Zr6P2N (C2/m) was studied in r²SCAN, where its density of states at the Fermi level equals 0.54 per eV per atom. Within r2SCAN+rVV10, SnZr4Se8 (R-3m) is found to have a density of states at the Fermi level of 0.39 per eV per atom.